Calculated properties

Compound  Case  Theory  Remark  Base-10 logarithm of the per-site net rate in s⁻¹ at 150 °C, assuming no competing reactions  Base-10 logarithm of the per-site net rate in s⁻¹ at 250 °C, assuming no competing reactions  Base-10 logarithm of the per-site net rate in s⁻¹ at 350 °C, assuming no competing reactions
a-HfO2 with an OH site density of 6.7 sites/nm²  reaction Hf(NMe2)4 → HfC8H24N4(H)* (in which the surface's O-H bond parts, with what it took from the surface in brackets; Hf(NMe2)4 = tetrakis(dimethylamido)hafnium) at a full inhibitor layer of butyl(dimethylamino)dimethylsilane (bound by SiMe2(nBu)(NMe2) + H* → SiC6H15* + C2H7N; 2.5 per nm²), less one molecule per cell,, lateral cell area 1.19 nm², under 10 Pa of gas  transition-state theory on optB88-vdW//r2SCAN+rVV10  not checked against measurements; one patch of a glass that a learned potential made; the product can fall back, so it assumes a further step that takes 1 s; with estimated vibrations  -1.2  -5.0  -7.5